First-principles data

| crystal | space group | method | result |
|---|---|---|---|
| inverse spinel NiAl<sub>2</sub>O<sub>4</sub> | Imma, #74 | r2SCAN+U | largest spin moment within a sphere 1.68 μB; best other order less best altermagnet -12 meV per magnetic atom |
| La<sub>4</sub>O<sub>2</sub>Se<sub>3</sub> | C2/m, #12 | r²SCAN | states at the Fermi level per eV per atom of its element (La 5d) 0.59; states at the Fermi level per eV per atom of its element (La 4f) 0.13; states at the Fermi level per eV per atom of its element (O 2p) 0.045; states at the Fermi level per eV per atom of its element (Se 4p) 0.042 |
| Zr<sub>6</sub>NiSb<sub>2</sub> | P-62m, #189 | r²SCAN | colour CIELAB (L*) 77; colour CIELAB (a*) 0.00; colour CIELAB (b*) 5; colour CIELAB (C*) 5 |
| FeHfSbO<sub>6</sub> | P4<sub>2</sub>nm, #102 | HSE | theoretical least direct gap 3.42 eV; theoretical band gap with spin-orbit coupling 3.42 eV |